PET-OMat-S (machine-learned potential) gives AgAlSSe in Cc, no. 9 a shear modulus (Hill average) of 18.38 GPa, a Young's modulus (Hill average) of 49.79 GPa, a highest zone-centre vibration of the computed cell of 411.3 cm⁻¹, a Poisson's ratio (Hill average) of 0.354, a longitudinal speed of sound in a polycrystal of 4.319 km/s and a transverse speed of sound in a polycrystal of 2.051 km/s.

r²SCAN predicts that the (10-10) surface of beta-Nb2C in P-31m (15.6 Å film) has a work function of 3.50 eV.